First-principles data

a-SiO2 (4.1 OH/nm²), reaction O-[C3H9Si]* + Hf(NEtMe)4 → O-Hf(NEtMe)3* + [C3H9Si]NEtMe (Hf(NEtMe)4 = tetrakis(ethylmethylamido)hafnium) at a full inhibitor layer of (dimethylamino)trimethylsilane (bound by SiMe3(NMe2) + H* → SiC3H9* + C2H7N; 2.8 per nm²), 1.45 nm² slab cell, gas phase at 10 Pa by transition-state theory on HSE06-D3(BJ)//r²SCAN+rVV10 (remark: not checked against measurements; a higher saddle may lie on the way; from a constrained structure, not a true saddle; one patch of a glass that a learned potential made; the slab has a lower form; with estimated vibrations) -> log10 of the net rate per site in s⁻¹, ignoring competing reactions (150 °C) -33.7, log10 of the net rate per site in s⁻¹, ignoring competing reactions (250 °C) -28.8, log10 of the net rate per site in s⁻¹, ignoring competing reactions (350 °C) -25.4
a-Si3N4 with 4.3 NH2/nm² and 4.3 NH/nm², reaction N-[C6H12BO2]* + MoO2Cl2 → N-MoOCl2(O[C6H12BO2])* at a full inhibitor layer of pinacolborane (bound by HBpin + H* → BC6H12O2* + H2; 1.7 per nm²), 1.16 nm² slab cell, gas phase at 10 Pa by transition-state theory on r²SCAN+rVV10 (remark: not checked against measurements; its edge-sharing tetrahedra may be unusually reactive; one patch of a glass that a learned potential made; the product can fall back, so it assumes a further step that takes 1 s; the slab has a lower form; with estimated vibrations) -> log10 of the net rate per site in s⁻¹, ignoring competing reactions (250 °C) -8.7, log10 of the net rate per site in s⁻¹, ignoring competing reactions (400 °C) -10.0, log10 of the net rate per site in s⁻¹, ignoring competing reactions (550 °C) -10.8
bare W(110), reaction HfCp(NMe2)3 → Hf(C5H5)(NMe2)2* + NMe2* (HfCp(NMe2)3 = (cyclopentadienyl)tris(dimethylamido)hafnium) at a full inhibitor layer of HCOOH (bound by HCOOH → CHO2* + ½ H2; 7.4 per nm²), 1.48 nm² cell, gas at 10 Pa by transition-state theory on optB88-vdW//r²SCAN+rVV10 (remark: not checked against measurements; from a constrained structure, not a true saddle; the final products' energy is unknown; the inhibitors move aside, over an unknown barrier; with estimated vibrations) -> log10 of the net rate per site in s⁻¹, ignoring competing reactions (150 °C) -52.5, log10 of the net rate per site in s⁻¹, ignoring competing reactions (250 °C) -43.8, log10 of the net rate per site in s⁻¹, ignoring competing reactions (350 °C) -37.9
bare Ru(0001), reaction Hf(NEtMe)4 → Hf(NEtMe)3* + NEtMe* (Hf(NEtMe)4 = tetrakis(ethylmethylamido)hafnium) at a full inhibitor layer of acetic acid (bound by AcOH → C2H3O2* + ½ H2; 7.6 per nm²), 1.57 nm² cell, gas at 10 Pa by transition-state theory on optB88-vdW//r²SCAN+rVV10 (remark: not checked against measurements; a surface atom is drawn up, over an unknown barrier; from a constrained structure, not a true saddle; its electronic state is in doubt; the final products' energy is unknown; with estimated vibrations) -> log10 of the net rate per site in s⁻¹, ignoring competing reactions (150 °C) -66.3, log10 of the net rate per site in s⁻¹, ignoring competing reactions (250 °C) -55.0, log10 of the net rate per site in s⁻¹, ignoring competing reactions (350 °C) -47.2